DFT results

compound; symmetry; method; ΔEf [eV/atom]
CuGeTm; P63mc; r²SCAN; -0.77
Na3YBr6; P-31c; r²SCAN+rVV10; -1.93
Ba3N10Ta5; Cm; GGA-PBE; -1.04
CsFe2P2; I4/mmm; GGA-PBE; -0.52
Ac2PbSb; R-3m; r²SCAN; -1.04
GaIrLu; Pnma; r²SCAN; -0.96
Cl3La2N; Ibam; r²SCAN; -2.55
Ca2IIr2; P-6m2; r²SCAN; -0.92